crystal; space group; system; functional; remark; result
Bi3SbV4O16; P2; -; DFT (PBEsol); doubtful: two programs disagree under PBEsol; direction-averaged hole mass m_h (harmonic mean) 1.204 m_e
ZnSnGeO₅; C2/c; -; DFT (r2SCAN); doubtful; direction-averaged hole mass m_h (harmonic mean) 1.534 m_e
W2Mo3S9Se; Cm; -; r2SCAN+D3(BJ); -; direction-averaged hole mass m_h (harmonic mean) 0.713 m_e
Ba₂SrPb₂Nb₄O₁₅; P3m1; -; mBEEF; doubtful; direction-averaged hole mass m_h (harmonic mean) 1.939 m_e
RbCoBiCl₆; P312; -; DFT (r2SCAN); doubtful; direction-averaged hole mass m_h (harmonic mean) 3.877 m_e
KRbCl₄F₂; P4/mmm; -; DFT (r2SCAN); doubtful; direction-averaged hole mass m_h (harmonic mean) 2.278 m_e
aluminum niobate (AlNbO₄); C2/c; -; DFT (PBEsol); -; "direction-averaged hole mass m_h (harmonic mean) 1.085 m_e; polycrystalline shear modulus in the Voigt-Reuss-Hill approximation 98.58 GPa; Young's modulus E in the Hill approximation 259.1 GPa; highest Γ-point phonon frequency of the simulation cell 780.2 1/cm; Poisson's ratio from the Hill-averaged bulk and shear moduli 0.314; aggregate compressional wave velocity V_P 8.193 km/s"
CdSnWO₆; P4₂nm; -; DFT (PBEsol); -; "direction-averaged hole mass m_h (harmonic mean) 2.021 m_e; polycrystalline shear modulus in the Voigt-Reuss-Hill approximation 64.75 GPa; Young's modulus E in the Hill approximation 173.0 GPa; elastic stiffness coefficient c11 217.1 GPa; elastic stiffness coefficient c12 159.3 GPa"
CaZrGe₂O₇; C2; -; DFT (r2SCAN); doubtful; direction-averaged hole mass m_h (harmonic mean) 2.139 m_e
C₂N₂H₅Cl; Cmc2₁; -; HSE06+D3; doubtful; direction-averaged hole mass m_h (harmonic mean) 6.631 m_e
At₂Br; C2; free-standing 2D crystal, N = 2 layers; r2SCAN+D3(BJ); -; direction-averaged hole mass m_h (harmonic mean) 1.075 m_e
BaIn₂O₄; Fd3̄m; -; PBEsol+D3; doubtful; direction-averaged hole mass m_h (harmonic mean) 3.443 m_e
germanium diarsenide (GeAs₂); Pbam; free-standing 2D crystal, N = 2 layers; r2SCAN+D3(BJ)-ATM; -; direction-averaged hole mass m_h (harmonic mean) 0.791 m_e